Calculated properties

1. trigonal zirconium tin platinum sulfide ZrSnPtS6 (P3m1), +1.5% shear, axes [1-100] and [0001]: HSE06+D3(BJ) lowest optical phonon frequency at Γ (imaginary shown as negative) 28.65 cm-1
2. Cu2In2S3Te (C2): PET-OMat-S (machine-learned potential) atomic volume 23.8 A^3/atom
3. rhombohedral cobalt platinum silicide CoPtSi4 (R-3m): PBEsol atomic volume 14.1 A^3/atom
4. monoclinic intermetallic Zn3Pt6CoNi2 (C2/m), lattice fixed to that of Mg3Pt6CoNi2: MACE-MPA-0 (machine-learned potential) (remark: without LO-TO splitting) highest-frequency Γ mode without LO–TO splitting 193 cm-1